First-principles data

When VCa3NaN4 in P-1, triclinic is calculated with DFT (PBE), the ΔHf is -1.0 eV per atom.
We ran DFT (r2SCAN) on FePtAu in P4mm and found that its largest local moment is 3.34 μB, its saturation magnetization is 0.92 T, its unsigned degree of spin polarisation at EF is 46 % and its FM stabilisation energy against the most favourable competing order is 10 meV per magnetic atom.
When BaCs2S2 in Ibam, orthorhombic is calculated with DFT (r2SCAN), the ΔHf is -1.6 eV per atom.
When CsCH3 in P63mc, hexagonal is calculated with hybrid DFT (HSE06), the theoretical band gap is 3.0 eV.
We ran DFT (r2SCAN) on Sn4Rh in I41/acd, tetragonal and found that its atomic volume is 23 Å³/atom.
When ScLiSe2 in C2/m, monoclinic (gap: HSE06, wavelength: 589, thickness: 500) is calculated with r2SCAN+D4, the theoretical Kane energy EP of the lowest direct interband transition is 0.25 eV.
We ran DFT (r2SCAN) on TlNaS2 in R-3m, rhombohedral and found that its calculated density is 5.44 g cm⁻³, its ΔE vs. competing phases is 6 meV per atom and its atomisation energy per atom is 2.95 eV per atom.
We ran optB86b-vdW on TlLiF4 in I41/a, tetragonal and found that its calculated density is 6.60 g cm⁻³ and its ΔE vs. competing phases is -36 meV per atom.
When FeAsSe in P21/c is calculated with DFT (PBEsol), the ΔHf is -0.4 eV per atom.
We ran DFT (r2SCAN) on Sr3V2O8 in R-3m and found that its calculated density is 4.48 g cm⁻³, its ΔE vs. competing phases is -101 meV per atom and its atomisation energy per atom is 6.01 eV per atom.
We ran DFT (r2SCAN) on ThCu3Ca4O12 in Im-3, cubic and found that its ΔHf is -1.9 eV per atom.
When FeMn3Nb2 in P63/mmc, hexagonal is calculated with DFT (r2SCAN), the FM stabilisation energy against the most favourable competing order is -79 meV per magnetic atom.
When cesium metazirconate in Cmcm, orthorhombic is calculated with DFT (PBE), the ΔHf is -2.4 eV per atom.
We ran r2SCAN+rVV10 on PtRaI6 in F-43m, cubic and found that its atomic volume is 42 Å³/atom.
We ran DFT (r2SCAN) on MoTaC in Pna21, orthorhombic (ISPIN = 1) and found that its elastic shear modulus is 154 GPa and its Young's modulus is 393 GPa.
We ran DFT (PBE) on CoNaS2 in I-42d, tetragonal and found that its ΔHf is -0.6 eV per atom.
When La2BaO4 in P63/mmc, hexagonal is calculated with PET-MAD, harmonic (on a structure that the potential relaxed and DFT didn't), the lowest zone-center optical phonon frequency (MLIP, imaginary shown as negative) is 29 1/cm, the MLIP highest zone-center phonon frequency without the non-analytical correction is 501 1/cm, the lowest cell-doubling zone-boundary phonon frequency (MLIP, imaginary modes shown as negative) is 18 1/cm and the phonon ω_max (MLIP) is 523 1/cm.
We ran r2SCAN+rVV10 on HfICl in C2/m, monoclinic and found that its calculated density is 7.17 g cm⁻³, its ΔE vs. competing phases is 83 meV per atom and its atomisation energy per atom is 4.48 eV per atom.
We ran DFT (r2SCAN) on ordered Na1.5Li0.5O in Ibam, orthorhombic and found that its calculated density is 2.25 g cm⁻³ and its atomisation energy per atom is 3.20 eV per atom.
When MnAgTe2 in Fd-3m, cubic is calculated with r2SCAN+rVV10, the magnetic moment is 1.0 Bohr magnetons per atom.
We ran DFT (r2SCAN) on NiZr2Si2 in C2/m, monoclinic and found that its atomic volume is 16 Å³/atom.
We ran hybrid DFT (HSE06) on Lu10O23Se4 in P1, triclinic and found that its theoretical band gap is 5.1 eV.
We ran r2SCAN+U on Ni2Na2F9 in R3, rhombohedral and found that its theoretical direct gap Eg^dir is 1.73 eV.
We ran DFT (r2SCAN) on TlSiTe2 in P21/c, monoclinic and found that its ΔHf is -0.2 eV per atom.
When AgTlS in P4/nmm, tetragonal is calculated with DFT (r2SCAN), the atomic volume is 24 Å³/atom.
We ran DFT (PBEsol) on Sc4Th4La3 in I4/mmm, tetragonal and found that its ΔHf is 0.0 eV per atom.
We ran DFT (PBE) on IrNdSi3 in I4mm, tetragonal and found that its atomic volume is 18 Å³/atom.
When RbGe2Cl5 in Ama2, orthorhombic is calculated with hybrid DFT (HSE06), the theoretical direct gap Eg^dir is 3.84 eV.
When RuNiOF7 in C2/m, monoclinic is calculated with r2SCAN+U, the largest local moment is 1.69 μB, the saturation magnetization is 0.00 T and the FM stabilisation energy against the most favourable competing order is -16 meV per magnetic atom.
When CsSi2O3N in Imma, orthorhombic is calculated with r2SCAN+rVV10, under hydrostatic pressure, the bulk modulus under hydrostatic pressure is 52 GPa.
When diplatinum silicide in P-62m, hexagonal is calculated with DFT (r2SCAN), the magnetic moment is 0.0 Bohr magnetons per atom.
When Mn3SiO8 in P2, monoclinic is calculated with r2SCAN+U, the bulk modulus B is 253 GPa.